Computed values

[r2SCAN meta-GGA] Ni₈Co₂FeMn (Fmm2): average bond length from Mn to its 12 closest atoms = 2.511 Å
[r2SCAN meta-GGA] MnReIr10 (C2/m): average bond length from Mn to its 12 closest atoms = 2.706 Å, average bond length from Re to its 12 closest atoms = 2.701 Å
[r2SCAN meta-GGA] MnCoNi10 (C2/m): average bond length from Mn to its 12 closest atoms = 2.489 Å, average bond length from Co to its 12 closest atoms = 2.471 Å